Relaxed structures from a DFT study of these cases:
- C on O's site with added H near the interface of amorphous HfO2 on amorphous In2O3
- C on O's site near the interface of amorphous HfO2 on amorphous In2O3

They can include metastable forms and reference structures, such as a clean host or a free molecule. Learned potentials proposed many of the starting structures, and made any amorphous part.

A periodic cell (CHHf40In52O157, charge +7), relaxed in r2SCAN:
251
Lattice="11 0 0 0 11 0 0 0 26.2338" pbc="T T T"
O 10.925 9.357 0.036
O 7.744 3.694 0.055
In 1.991 5.32 0.245
O 9.562 6.848 0.216
Hf 7.821 7.992 0.239
O 5.886 9.351 0.296
O 10.933 4.342 0.393
Hf 5.883 5.197 0.384
O 4.074 6.125 0.423
In 9.775 0.058 0.623
O 1.139 0.697 0.678
O 7.778 0.946 0.769
In 4.217 8.139 0.837
O 2.703 3.435 1.099
O 2.494 9.338 1.229
In 5.936 0.137 1.522
O 8.587 9.412 1.51
In 0.745 2.655 1.608
O 6.969 6.753 1.596
O 3.902 1.013 1.69
In 0.579 8.351 1.818
In 10.173 5.53 2.001
O 1.533 6.471 1.995
O 9.989 1.57 2.119
In 8.076 2.67 2.157
O 5.471 4.5 2.243
In 2.284 0.012 2.59
O 6.163 1.888 2.709
In 4.235 2.842 2.83
O 4.589 7.46 2.852
O 0.4 4.179 3.041
O 8.535 4.577 2.97
O 10.119 7.383 3.075
In 3.065 6.095 3.311
In 6.816 5.739 3.363
In 8.137 8.98 3.426
O 0.58 9.907 3.362
O 6.18 10.054 3.51
O 1.504 1.676 3.69
In 10.369 0.874 4.111
O 8.289 1.937 4.191
O 3.277 4.261 4.285
In 4.602 8.784 4.429
In 6.507 0.935 4.646
O 7.864 7.289 4.58
O 3.163 10.296 4.573
O 8.924 10.419 4.684
O 4.452 1.861 4.809
In 1.176 3.593 4.815
O 2.64 7.452 4.848
In 10.037 6.772 5.054
O 6.325 4.941 5.209
In 1.376 9.188 5.269
O 10.443 2.458 5.532
In 8.479 3.387 5.654
O 0.666 5.531 5.791
In 4.808 3.679 5.939
In 2.864 1.019 5.952
O 5.36 7.82 6.081
O 10.424 8.507 6.196
O 0.979 0.078 6.287
O 8.975 5.397 6.289
O 6.667 2.549 6.359
In 7.02 6.49 6.411
In 8.721 9.832 6.636
O 6.651 10.711 6.556
O 1.686 2.834 6.789
In 2.449 6.48 6.762
O 3.977 5.101 7.313
O 1.967 8.409 7.255
In 10.972 1.57 7.51
O 4.081 2.14 7.524
In 10.641 4.776 7.542
O 7.768 8.18 7.617
In 5.741 9.072 7.679
O 3.926 10.424 7.731
In 5.945 1.277 7.829
O 9.409 3.062 7.815
In 0.352 9.283 8.148
O 9.81 10.822 8.179
O 1.465 5.37 8.425
O 7.077 5.516 8.456
In 2.674 3.486 8.587
C 3.276 10.429 8.826
O 2.014 10.674 8.879
O 4.811 7.779 8.954
In 5.089 5.722 9.092
In 8.572 7.025 9.202
O 6.501 10.461 9.327
In 8.141 3.766 9.392
O 10.472 7.917 9.403
O 1.097 2.155 9.485
O 6.711 2.179 9.506
O 9.77 5.221 9.503
H 5.703 10.522 9.892
O 4.132 4.076 9.993
O 3.872 10.324 9.977
In 0.664 6.342 10.185
In 7.979 0.51 10.453
O 9.222 2.186 10.706
In 1.933 0.599 10.907
In 4.336 8.347 10.894
O 2.421 7.404 10.957
O 7.772 7.438 11.027
In 0.129 3.138 11.124
O 1.523 4.638 11.129
In 5.325 2.735 11.174
O 5.017 6.324 11.195
O 7.09 4.21 11.313
O 3.528 1.699 11.569
O 0.708 10.131 11.621
In 3.276 5.4 11.878
O 6.675 1.223 12.082
O 10.798 6.825 12.101
O 8.573 10.237 12.141
In 6.747 6.108 12.31
In 9.177 8.19 12.334
In 8.18 2.816 12.533
O 5.441 8.912 12.516
O 0.894 1.77 12.643
In 1.4 8.232 12.636
O 10.046 3.816 12.8
O 4.517 3.925 12.972
In 10.446 10.97 13.123
In 6.671 10.391 13.334
In 2.934 2.56 13.393
O 2.997 9.321 13.408
O 2.955 6.583 13.613
O 8.308 6.675 13.708
O 10.671 8.901 13.726
In 10.108 5.566 13.764
O 9.247 1.601 13.939
O 7.177 3.593 14.195
O 1.503 3.952 14.188
O 5.657 6.338 14.178
Hf 4.324 8.114 14.433
Hf 0.051 2.595 14.625
O 3.758 1.16 14.663
Hf 5.431 4.367 14.892
O 6.14 8.822 14.927
In 2.325 10.628 14.893
O 0.475 0.53 14.966
O 0.453 6.441 15.013
O 6.951 0.486 15.134
O 8.655 8.962 15.16
Hf 2.269 5.603 15.404
O 9.674 3.854 15.524
Hf 7.959 2.302 15.646
O 3.614 4.048 15.72
Hf 7.29 7.321 15.695
Hf 10.547 8.206 15.706
O 1.414 8.914 15.699
O 3.476 7.162 16.116
O 3.92 9.814 16.113
Hf 4.986 0.718 16.301
O 5.919 2.694 16.283
O 6.326 5.443 16.42
O 9.207 6.655 16.369
O 9.256 1 16.543
O 0.942 2.416 16.514
Hf 8.154 10.243 16.645
O 10.183 9.64 17.172
O 1.772 5.103 17.302
Hf 9.319 4.873 17.359
O 7.295 8.479 17.363
Hf 2.543 8.582 17.356
Hf 0.145 0.776 17.478
O 8.088 3.25 17.473
O 6.366 10.95 17.546
O 3.708 1.309 17.668
Hf 2.573 3.185 17.662
O 0.741 7.562 17.943
O 1.647 10.431 17.881
Hf 6.348 4.14 17.993
O 4.403 3.742 18.424
O 7.769 5.552 18.482
O 10.646 4.478 18.727
O 1.507 1.729 18.915
O 8.516 10.222 18.879
O 10.089 1.527 19.066
Hf 10.233 8.68 19.063
Hf 6.555 9.682 19.13
O 3.326 9.096 19.174
Hf 1.251 5.857 19.257
Hf 2.982 0.195 19.406
O 3.152 6.369 19.462
O 5.879 7.874 19.471
O 2.151 3.939 19.587
O 9.045 7.359 19.885
O 5.02 10.799 19.894
Hf 0.228 2.957 20.12
O 6.17 4.426 20.109
Hf 7.182 6.42 20.252
O 10.627 10.049 20.396
Hf 8.948 0.583 20.489
Hf 4.168 3.71 20.465
O 0.523 7.561 20.493
Hf 4.066 7.668 20.522
O 7.269 1.811 20.646
O 3.735 1.756 20.748
O 0.326 4.961 21.114
O 7.215 10.24 21.088
O 2.039 10.75 21.22
O 8.501 5.141 21.283
O 9.628 2.473 21.39
Hf 5.68 0.807 21.538
O 5.468 6.582 21.485
Hf 9.934 6.549 21.813
Hf 0.944 9.126 21.81
O 1.153 2.456 21.941
Hf 7.511 3.516 21.869
O 3.253 4.683 21.937
O 7.828 7.561 22.042
O 2.818 8.106 22.047
O 5.434 2.858 22.174
O 9.328 0.123 22.439
O 10.077 8.505 22.638
Hf 2.548 1.09 22.817
O 4.322 10.95 22.752
Hf 1.37 4.421 22.897
Hf 8.102 9.509 22.918
O 0.774 6.495 23.099
O 6.515 4.798 23.221
Hf 10.29 1.749 23.32
Hf 6.408 6.825 23.367
O 6.842 0.357 23.591
O 8.317 2.895 23.633
Hf 4.499 4.338 23.597
O 6.195 8.866 23.63
O 0.894 0.557 23.844
O 3.082 2.769 23.824
O 9.364 6.184 23.83
O 4.494 6.428 23.844
O 1.205 9.001 23.888
O 10.89 3.613 23.977
Hf 2.636 7.275 23.978
O 2.53 5.144 24.436
Hf 5.113 10.336 24.537
Hf 10.531 7.741 24.686
O 8.676 8.875 24.806
O 3.219 0.385 24.907
O 9.406 1.133 25.078
Hf 7.445 1.767 25.136
In 9.356 4.557 25.135
O 3.553 8.857 25.054
O 6.789 6.568 25.362
O 5.062 3.736 25.472
Hf 1.765 10.153 25.528
O 1.311 7.18 25.632
O 5.562 1.021 25.703
In 3.671 2.136 25.949

A periodic cell (CHHf40In52O157, charge +7), relaxed in r2SCAN:
251
Lattice="11 0 0 0 11 0 0 0 26.2338" pbc="T T T"
O 7.751 3.696 0.018
O 10.957 9.384 0.039
In 2.036 5.356 0.243
O 9.589 6.877 0.217
Hf 7.842 8.003 0.227
O 5.899 9.363 0.27
O 10.96 4.385 0.36
Hf 5.896 5.224 0.368
O 4.091 6.157 0.427
In 9.769 0.049 0.581
O 1.187 0.729 0.694
O 7.811 0.936 0.723
In 4.245 8.164 0.869
O 2.716 3.456 1.086
O 2.493 9.342 1.248
In 5.961 0.143 1.488
In 0.732 2.694 1.475
O 8.622 9.415 1.501
O 6.949 6.815 1.599
O 3.923 1.039 1.677
In 0.589 8.374 1.818
In 10.249 5.557 2.007
O 1.516 6.453 2.028
O 10.016 1.579 2.075
In 8.093 2.718 2.098
O 5.512 4.519 2.229
In 2.295 0.052 2.562
O 6.224 1.888 2.625
In 4.29 2.875 2.793
O 8.561 4.634 2.835
O 4.586 7.458 2.872
O 0.38 4.067 3.03
O 10.15 7.421 3.088
In 6.862 5.742 3.349
In 3.067 6.101 3.352
In 8.14 8.961 3.404
O 0.576 9.998 3.4
O 6.196 10.031 3.431
O 1.728 1.652 3.941
In 10.274 0.887 4.04
O 8.298 2.058 4.165
O 3.287 4.256 4.303
In 4.696 8.773 4.465
O 3.211 10.251 4.512
In 6.597 0.913 4.588
O 7.879 7.282 4.574
O 4.651 1.929 4.702
O 8.84 10.464 4.655
In 1.158 3.599 4.844
O 2.692 7.476 4.876
In 10.042 6.792 5.077
O 6.406 4.91 5.199
In 1.409 9.174 5.242
O 10.469 2.292 5.547
In 3.033 1.067 5.644
O 0.7 5.596 5.738
In 8.479 3.348 5.769
In 4.879 3.69 5.963
O 5.387 7.813 6.146
O 10.421 8.584 6.139
O 9.029 5.379 6.304
In 7.043 6.478 6.415
O 6.565 10.661 6.373
O 1.311 0.161 6.474
O 6.669 2.518 6.461
In 8.636 9.882 6.639
In 2.489 6.513 6.785
O 1.33 3.195 7.012
O 1.922 8.456 7.228
O 3.992 5.099 7.315
H 1.721 10.857 7.326
O 3.951 2.143 7.359
In 10.739 4.743 7.542
In 10.934 1.607 7.594
O 7.841 8.126 7.599
In 5.865 1.176 7.848
O 9.354 3.05 7.804
In 5.818 9.068 7.777
O 3.991 10.404 7.828
O 9.944 10.774 8.037
In 0.241 9.096 8.18
O 7.059 5.483 8.449
O 1.489 5.545 8.461
In 2.641 3.521 8.614
C 3.294 10.39 8.891
O 2.013 10.606 8.857
O 4.784 7.762 8.964
O 6.717 10.54 9.018
In 5.08 5.714 9.111
In 8.541 6.93 9.22
In 8.089 3.705 9.39
O 1.07 2.093 9.524
O 6.544 2.237 9.514
O 9.784 5.14 9.506
O 10.388 7.881 9.536
O 4.088 4.084 9.997
O 3.799 10.301 10.072
In 0.633 6.298 10.249
In 7.772 0.464 10.465
O 9.13 2.122 10.692
In 1.912 0.559 10.923
In 4.353 8.357 10.905
O 2.409 7.388 10.986
O 7.738 7.402 11.029
In 0.061 3.095 11.122
O 1.508 4.567 11.116
In 5.27 2.728 11.189
O 4.997 6.313 11.209
O 7.066 4.206 11.326
O 3.467 1.713 11.581
O 0.669 10.108 11.627
In 3.242 5.401 11.875
O 6.605 1.216 12.135
O 10.78 6.791 12.145
O 8.514 10.212 12.168
In 6.723 6.086 12.329
In 9.155 8.172 12.313
In 8.135 2.788 12.527
In 1.379 8.229 12.644
O 5.43 8.859 12.568
O 0.837 1.745 12.663
O 10.002 3.796 12.794
O 4.484 3.926 12.983
In 10.393 10.956 13.118
In 2.894 2.564 13.401
O 2.979 9.318 13.413
In 6.649 10.363 13.361
O 2.935 6.567 13.628
O 8.282 6.673 13.722
O 10.64 8.891 13.723
In 10.065 5.536 13.791
O 9.207 1.591 13.949
O 7.152 3.593 14.201
O 1.465 3.948 14.191
O 5.636 6.33 14.198
Hf 4.306 8.101 14.434
Hf 0.021 2.576 14.618
O 3.721 1.163 14.675
Hf 5.404 4.359 14.898
In 2.293 10.625 14.885
O 0.435 0.511 14.982
O 0.423 6.426 15.027
O 6.106 8.816 14.981
O 6.924 0.479 15.148
O 8.625 8.958 15.162
Hf 2.241 5.598 15.404
O 9.656 3.855 15.519
Hf 7.933 2.296 15.644
O 3.583 4.034 15.727
Hf 7.268 7.311 15.704
Hf 10.521 8.199 15.694
O 1.39 8.904 15.693
O 3.453 7.153 16.126
O 3.887 9.818 16.12
Hf 4.965 0.705 16.298
O 5.898 2.688 16.29
O 6.3 5.437 16.432
O 9.188 6.649 16.375
O 9.232 0.996 16.549
O 0.927 2.412 16.509
Hf 8.134 10.238 16.645
O 10.168 9.632 17.165
O 1.759 5.098 17.311
Hf 2.527 8.584 17.345
Hf 9.312 4.867 17.358
O 7.303 8.471 17.385
Hf 0.129 0.771 17.463
O 8.078 3.248 17.47
O 6.343 10.936 17.551
O 3.699 1.303 17.676
Hf 2.563 3.179 17.653
O 1.628 10.427 17.881
Hf 6.337 4.133 17.991
O 0.737 7.556 17.951
O 4.392 3.738 18.422
O 7.763 5.545 18.481
O 10.637 4.477 18.735
O 1.497 1.723 18.911
O 8.511 10.225 18.88
O 10.082 1.531 19.057
Hf 10.231 8.68 19.053
Hf 6.553 9.675 19.128
O 3.301 9.082 19.178
Hf 1.249 5.855 19.255
Hf 2.97 0.19 19.397
O 3.157 6.339 19.487
O 5.868 7.868 19.467
O 2.142 3.93 19.589
O 9.05 7.354 19.881
O 5.006 10.786 19.893
Hf 0.225 2.956 20.109
O 6.161 4.43 20.109
Hf 7.182 6.422 20.241
O 10.629 10.049 20.387
Hf 8.947 0.586 20.477
Hf 4.156 3.715 20.457
O 0.524 7.561 20.497
Hf 4.064 7.663 20.519
O 7.266 1.814 20.632
O 3.733 1.757 20.746
O 0.326 4.968 21.119
O 7.211 10.246 21.087
O 2.039 10.757 21.224
O 8.498 5.149 21.284
O 9.626 2.48 21.374
Hf 5.674 0.81 21.516
O 5.476 6.586 21.49
Hf 9.936 6.558 21.803
Hf 0.947 9.129 21.799
O 1.148 2.458 21.946
Hf 7.508 3.518 21.853
O 3.253 4.69 21.94
O 7.837 7.574 22.033
O 2.826 8.109 22.051
O 5.434 2.859 22.17
O 9.341 0.13 22.428
O 10.087 8.512 22.635
O 4.334 10.954 22.75
Hf 2.56 1.097 22.811
Hf 1.373 4.435 22.894
Hf 8.113 9.518 22.91
O 0.776 6.504 23.114
O 6.523 4.795 23.223
Hf 10.312 1.76 23.293
Hf 6.427 6.826 23.356
O 6.865 0.349 23.59
O 8.331 2.898 23.607
Hf 4.507 4.346 23.588
O 6.213 8.864 23.638
O 3.09 2.776 23.825
O 9.363 6.204 23.827
O 0.913 0.564 23.85
O 4.512 6.438 23.854
O 1.217 9.008 23.882
O 10.894 3.624 23.974
Hf 2.654 7.285 23.977
O 2.54 5.159 24.432
Hf 5.133 10.343 24.53
Hf 10.546 7.748 24.68
O 8.707 8.906 24.806
O 3.238 0.391 24.905
O 9.445 1.165 25.062
Hf 7.468 1.766 25.104
In 9.354 4.569 25.112
O 3.56 8.868 25.066
O 6.833 6.565 25.352
O 5.054 3.768 25.476
Hf 1.792 10.15 25.508
O 1.333 7.207 25.644
O 5.578 1.042 25.681
In 3.69 2.148 25.937

A periodic cell (CHf40In52O157, charge +6), relaxed in HSE06:
250
Lattice="11 0 0 0 11 0 0 0 26.2338" pbc="T T T"
O 7.762 3.67 0.015
O 10.937 9.329 0.063
O 9.546 6.805 0.204
Hf 7.825 7.964 0.246
In 2.021 5.306 0.263
O 5.878 9.354 0.299
O 10.959 4.331 0.407
Hf 5.887 5.192 0.393
O 4.098 6.138 0.406
In 9.789 0.035 0.643
O 1.134 0.685 0.673
O 7.799 0.937 0.793
In 4.222 8.139 0.842
O 2.706 3.417 1.089
O 2.517 9.347 1.209
In 5.948 0.142 1.523
O 8.594 9.38 1.512
In 0.758 2.637 1.633
O 6.951 6.732 1.594
O 3.926 1.022 1.7
In 0.64 8.319 1.825
In 10.184 5.501 2
O 1.634 6.467 2.001
O 10.008 1.521 2.161
In 8.114 2.615 2.204
O 5.446 4.514 2.254
In 2.326 10.999 2.586
O 6.177 1.893 2.706
In 4.246 2.847 2.84
O 8.52 4.554 2.874
O 4.583 7.518 2.861
O 0.389 4.166 3.054
O 10.2 7.321 3.062
In 3.132 6.107 3.344
In 6.85 5.708 3.36
In 8.134 9.013 3.431
O 0.667 9.86 3.35
O 6.214 10.072 3.48
O 1.528 1.697 3.594
In 10.486 0.83 4.141
O 8.278 1.952 4.248
O 3.278 4.259 4.282
O 7.904 7.287 4.537
In 4.674 8.802 4.46
In 6.5 0.957 4.644
O 3.234 10.297 4.562
O 9.021 10.402 4.65
O 4.489 1.895 4.82
In 1.205 3.589 4.807
O 2.688 7.432 4.892
In 10.057 6.772 5.048
O 6.221 5.061 5.204
In 1.443 9.183 5.265
O 10.487 2.444 5.522
In 8.534 3.319 5.753
O 0.666 5.514 5.814
In 2.96 0.993 5.988
In 4.845 3.691 5.973
O 1.032 0.136 6.096
O 5.461 7.944 6.127
O 10.466 8.503 6.15
O 8.974 5.375 6.252
O 6.683 2.627 6.449
In 7.042 6.538 6.397
O 6.689 10.751 6.431
In 8.732 9.867 6.604
O 1.746 2.812 6.763
In 2.431 6.463 6.775
O 3.968 5.102 7.336
O 1.975 8.396 7.266
In 0.053 1.562 7.462
O 4.13 2.128 7.535
In 10.623 4.8 7.557
O 7.852 8.182 7.594
O 3.917 10.404 7.717
O 9.458 3.058 7.832
In 5.848 9.16 7.768
In 6.008 1.257 7.876
O 9.946 10.819 8.03
In 0.341 9.238 8.109
O 1.453 5.351 8.439
O 7.088 5.543 8.462
In 2.705 3.49 8.552
O 1.965 10.775 8.733
C 3.209 10.431 8.766
O 4.9 7.791 8.955
In 5.108 5.738 9.098
O 6.65 10.606 9.107
In 8.57 7.042 9.219
In 8.138 3.772 9.406
O 10.495 7.872 9.353
O 1.101 2.214 9.477
O 6.636 2.313 9.545
O 9.75 5.224 9.507
O 3.691 10.262 9.945
O 4.084 4.134 10.011
In 0.672 6.341 10.185
In 7.798 0.525 10.485
O 9.166 2.169 10.729
In 1.922 0.632 10.819
In 4.384 8.394 10.848
O 2.437 7.421 10.968
O 7.775 7.468 11.038
In 0.097 3.141 11.118
In 5.285 2.767 11.177
O 1.455 4.684 11.221
O 5.018 6.353 11.199
O 7.102 4.248 11.348
O 3.495 1.713 11.544
O 0.676 10.201 11.566
In 3.273 5.418 11.858
O 6.614 1.268 12.132
O 10.769 6.923 12.055
O 8.509 10.271 12.183
In 6.756 6.117 12.299
In 9.114 8.246 12.388
In 8.158 2.83 12.544
In 1.343 8.357 12.512
O 5.377 8.953 12.535
O 0.864 1.788 12.614
O 10.03 3.827 12.811
O 4.486 3.907 12.971
In 10.419 0.021 13.089
In 6.61 10.419 13.345
In 2.903 2.54 13.37
O 2.931 9.27 13.445
O 3.035 6.49 13.649
In 10.165 5.615 13.655
O 8.335 6.676 13.697
O 10.658 8.959 13.711
O 9.228 1.617 13.944
O 7.158 3.576 14.214
O 1.5 3.927 14.214
O 5.702 6.327 14.168
Hf 4.304 8.066 14.402
Hf 0.029 2.6 14.638
O 3.727 1.157 14.66
O 0.478 0.546 14.921
Hf 5.414 4.362 14.882
O 6.105 8.794 14.936
In 2.306 10.618 14.894
O 0.442 6.449 14.981
O 6.926 0.473 15.145
O 8.631 8.943 15.159
Hf 2.259 5.595 15.4
O 9.65 3.811 15.568
Hf 7.946 2.3 15.661
O 3.611 4.06 15.748
Hf 7.28 7.312 15.691
Hf 10.526 8.204 15.687
O 1.369 8.945 15.738
O 3.437 7.181 16.113
O 3.879 9.843 16.142
Hf 4.958 0.714 16.308
O 5.899 2.691 16.286
O 6.306 5.434 16.416
O 9.2 6.651 16.385
O 9.24 0.98 16.549
O 0.925 2.393 16.53
Hf 8.131 10.23 16.647
O 10.148 9.613 17.175
O 1.752 5.093 17.305
Hf 9.3 4.863 17.361
O 7.272 8.479 17.362
Hf 2.521 8.596 17.361
Hf 0.122 0.772 17.499
O 8.056 3.245 17.489
O 6.346 10.946 17.549
O 3.683 1.302 17.679
Hf 2.557 3.183 17.665
O 1.604 10.421 17.936
Hf 6.319 4.138 17.988
O 0.732 7.553 17.962
O 4.386 3.719 18.444
O 7.741 5.543 18.481
O 10.628 4.474 18.736
O 1.494 1.731 18.927
O 8.497 10.216 18.884
O 10.081 1.517 19.08
Hf 10.218 8.663 19.067
Hf 6.54 9.68 19.132
O 3.326 9.096 19.176
Hf 1.239 5.848 19.257
Hf 2.968 0.192 19.421
O 3.134 6.375 19.469
O 5.871 7.873 19.485
O 2.139 3.937 19.592
O 9.029 7.346 19.893
O 5.014 10.795 19.912
Hf 0.22 2.954 20.13
O 6.152 4.415 20.111
Hf 7.172 6.408 20.255
O 10.606 10.028 20.405
Hf 8.943 0.567 20.503
Hf 4.156 3.69 20.477
O 0.499 7.546 20.504
Hf 4.054 7.666 20.525
O 7.265 1.796 20.673
O 3.715 1.74 20.771
O 0.314 4.946 21.125
O 7.211 10.229 21.095
O 2.023 10.737 21.233
O 8.483 5.13 21.288
O 9.634 2.442 21.395
O 5.46 6.58 21.484
Hf 5.682 0.787 21.558
Hf 9.921 6.535 21.822
Hf 0.929 9.11 21.821
Hf 7.49 3.506 21.88
O 3.241 4.661 21.948
O 1.145 2.453 21.955
O 2.802 8.097 22.049
O 7.822 7.543 22.058
O 5.422 2.845 22.175
O 9.324 0.101 22.45
O 10.07 8.482 22.651
Hf 2.549 1.086 22.819
O 4.315 10.943 22.767
Hf 1.359 4.411 22.909
Hf 8.093 9.494 22.932
O 0.777 6.486 23.101
O 6.496 4.785 23.223
Hf 10.281 1.733 23.329
Hf 6.387 6.814 23.369
O 6.832 0.331 23.598
O 8.305 2.842 23.613
Hf 4.482 4.326 23.61
O 6.19 8.852 23.636
O 0.899 0.546 23.846
O 3.078 2.757 23.837
O 9.383 6.156 23.835
O 4.477 6.414 23.835
O 1.191 8.983 23.901
O 10.874 3.598 23.985
Hf 2.625 7.267 23.989
O 2.523 5.131 24.444
Hf 5.113 10.325 24.552
Hf 10.53 7.723 24.695
O 8.677 8.85 24.813
O 3.228 0.383 24.925
O 3.546 8.851 25.049
O 9.411 1.107 25.094
Hf 7.463 1.762 25.156
In 9.38 4.558 25.164
O 6.784 6.557 25.358
O 5.054 3.731 25.482
Hf 1.758 10.16 25.532
O 1.305 7.149 25.639
O 5.579 1.014 25.711
In 3.685 2.127 25.958

A periodic cell (Hf40In52O158), relaxed in r2SCAN:
250
Lattice="11 0 0 0 11 0 0 0 26.2338" pbc="T T T"
O 9.517 6.796 0.136
Hf 7.736 7.972 0.239
In 2.032 5.349 0.252
O 4.21 6.043 0.258
O 5.819 9.22 0.338
O 10.936 4.386 0.445
Hf 5.973 5.093 0.386
O 1.052 0.724 0.608
In 9.798 0.107 0.701
O 7.777 0.986 0.846
O 2.692 3.468 0.929
In 4.092 7.977 0.993
O 2.53 9.441 1.136
O 7.056 6.594 1.544
O 8.548 9.374 1.49
In 5.944 0.03 1.589
O 3.942 0.986 1.611
In 0.815 2.728 1.644
O 2.093 6.825 1.789
In 0.625 8.351 1.753
In 10.08 5.472 2.05
O 10.039 1.653 2.204
O 5.523 4.283 2.179
In 8.008 2.554 2.368
In 2.321 0.036 2.598
O 6.124 1.713 2.865
O 8.484 4.497 2.931
In 4.173 2.653 3.022
O 0.816 4.564 3.002
O 4.743 7.154 2.953
O 10.297 7.297 3.033
O 0.554 9.963 3.161
O 1.892 1.98 3.355
In 6.664 5.686 3.381
In 2.948 5.925 3.406
In 8.125 8.889 3.441
O 6.174 9.904 3.508
In 10.337 0.822 4.187
O 8.245 1.806 4.349
O 3.423 4.186 4.422
O 3.17 10.178 4.389
O 7.949 7.117 4.493
In 4.589 8.639 4.472
O 9.014 10.273 4.614
In 6.471 0.766 4.844
In 1.288 3.593 4.844
O 2.677 7.427 4.773
O 4.431 1.689 4.976
In 10.164 6.664 5.08
In 1.336 9.183 5.095
O 6.503 4.729 5.239
O 10.482 2.623 5.272
O 0.895 0.272 5.694
In 8.453 3.31 5.796
O 0.851 5.576 5.836
O 10.544 8.456 6.045
In 4.893 3.534 6.075
O 5.437 7.665 6.077
In 2.996 0.614 6.335
O 9.126 5.337 6.375
In 7.124 6.384 6.405
O 6.652 2.385 6.553
In 8.866 9.675 6.63
O 6.99 10.592 6.57
In 2.659 6.616 6.798
O 1.391 3.132 6.977
O 2.146 8.607 7.003
O 4.473 10.526 7.204
O 4.126 5.101 7.343
In 0.047 1.466 7.415
O 4.006 2.212 7.639
In 10.873 4.667 7.599
O 7.862 8.017 7.599
O 9.467 2.915 7.744
In 5.821 9.021 7.684
In 5.798 0.982 7.942
O 9.931 10.719 8.083
O 1.679 0.289 8.214
In 0.625 9.369 8.167
O 7.216 5.367 8.459
O 1.715 5.52 8.501
In 2.747 3.596 8.567
O 10.709 7.62 8.919
O 4.774 7.654 8.876
In 8.812 6.833 9.114
In 5.268 5.661 9.152
In 8.202 3.576 9.337
O 6.326 10.296 9.448
O 6.633 2.122 9.5
O 1.2 2.535 9.644
O 9.93 4.922 9.616
O 1.85 8.852 9.876
O 4.101 4.156 10.135
In 1.153 6.64 10.131
In 2.033 0.66 10.245
O 3.002 9.695 10.332
In 7.811 0.41 10.384
O 9.185 2.073 10.783
In 4.703 8.413 10.783
O 7.941 7.482 10.862
In 5.296 2.63 11.127
In 0.019 3.329 11.092
O 5.321 6.33 11.245
O 7.142 4.16 11.266
O 3.519 1.52 11.433
O 0.649 10.636 11.498
O 1.365 4.974 11.576
O 2.895 7.309 11.588
O 0.029 7.386 11.748
In 3.495 5.333 11.909
O 6.635 1.264 12.137
In 7.155 6.053 12.236
In 9.224 8.369 12.233
In 1.528 8.866 12.161
O 8.535 10.345 12.176
In 8.142 2.84 12.555
O 5.523 8.936 12.634
O 0.785 2.01 12.8
O 9.976 3.927 12.869
In 10.41 0.237 13.047
O 4.497 3.669 12.961
In 10.84 5.754 13.097
In 2.821 2.4 13.22
In 6.677 10.506 13.323
O 8.852 6.679 13.445
O 2.959 9.207 13.639
O 10.702 9.185 13.641
O 9.172 1.694 14.024
O 3.685 5.911 13.998
O 6.133 6.356 14.103
O 7.057 3.604 14.239
Hf 4.412 7.882 14.19
O 1.454 4.083 14.291
O 3.676 1.159 14.671
Hf 10.996 2.758 14.669
Hf 5.281 4.467 14.805
O 0.588 6.597 14.836
In 2.241 10.623 14.949
O 8.405 8.958 15.033
O 0.441 0.67 15.076
O 6.842 0.492 15.168
O 5.79 8.69 15.279
Hf 10.429 8.225 15.441
Hf 2.271 5.617 15.505
Hf 7.88 2.375 15.7
O 9.546 3.791 15.684
Hf 7.203 7.319 15.782
O 1.202 9.044 15.833
O 3.56 4.013 15.904
O 3.318 7.338 16.056
Hf 4.873 0.785 16.348
O 5.838 2.748 16.331
O 9.176 6.687 16.341
O 6.07 5.536 16.444
O 3.657 10.112 16.502
O 9.134 0.991 16.606
O 0.858 2.543 16.61
Hf 8.049 10.251 16.601
O 9.993 9.514 17.054
Hf 0.062 0.85 17.44
Hf 9.258 4.923 17.359
O 1.724 5.171 17.382
O 7.283 8.514 17.434
Hf 2.432 8.655 17.359
O 7.978 3.313 17.555
O 6.292 10.991 17.564
Hf 2.525 3.234 17.691
O 3.655 1.425 17.784
Hf 6.223 4.211 17.955
O 0.71 7.554 18.047
O 1.356 10.416 18.104
O 7.649 5.66 18.406
O 4.332 3.824 18.504
O 10.573 4.536 18.762
O 8.48 10.287 18.865
O 1.435 1.761 18.952
Hf 10.201 8.73 18.988
O 10.018 1.587 19.062
Hf 6.519 9.726 19.125
O 3.198 9.116 19.231
Hf 1.202 5.902 19.305
Hf 2.89 0.221 19.415
O 3.116 6.373 19.539
O 5.815 7.923 19.454
O 2.09 3.963 19.638
O 9.02 7.399 19.842
O 4.953 10.79 19.936
Hf 0.177 2.996 20.117
O 6.148 4.446 20.115
Hf 7.142 6.457 20.218
O 10.528 10.057 20.418
Hf 8.919 0.597 20.479
Hf 4.127 3.713 20.505
O 0.469 7.586 20.546
Hf 4.022 7.721 20.526
O 7.215 1.804 20.645
O 3.655 1.763 20.798
O 0.268 4.989 21.145
O 7.185 10.246 21.082
O 8.464 5.173 21.237
O 1.956 10.796 21.24
O 9.574 2.505 21.385
O 5.45 6.623 21.453
Hf 5.646 0.795 21.582
Hf 7.471 3.528 21.826
Hf 9.886 6.592 21.793
Hf 0.881 9.162 21.811
O 1.084 2.498 21.963
O 3.213 4.706 21.951
O 7.798 7.598 22.013
O 2.774 8.149 22.053
O 5.393 2.86 22.167
O 9.283 0.157 22.449
O 10.029 8.547 22.652
Hf 2.507 1.123 22.826
O 4.26 10.934 22.765
Hf 1.323 4.447 22.912
Hf 8.051 9.547 22.923
O 0.734 6.521 23.1
O 6.471 4.812 23.155
Hf 10.214 1.791 23.336
Hf 6.391 6.83 23.346
O 6.778 0.347 23.545
O 8.228 2.826 23.571
Hf 4.466 4.362 23.613
O 6.144 8.865 23.606
O 0.839 0.606 23.84
O 3.047 2.803 23.807
O 9.317 6.216 23.774
O 4.463 6.458 23.777
O 1.165 9.034 23.882
O 10.816 3.667 23.997
Hf 2.607 7.312 23.97
O 2.512 5.176 24.421
Hf 5.053 10.285 24.56
Hf 10.485 7.78 24.674
O 8.597 8.866 24.796
O 3.193 0.421 24.89
O 3.518 8.854 25.027
O 9.351 1.139 25.099
Hf 7.413 1.814 25.182
In 9.363 4.694 25.203
O 6.809 6.517 25.303
O 5.179 3.614 25.38
Hf 1.726 10.209 25.533
O 1.249 7.169 25.603
O 5.601 0.91 25.721
In 3.737 2.121 25.975
O 7.757 3.71 26.185
O 10.878 9.363 26.227
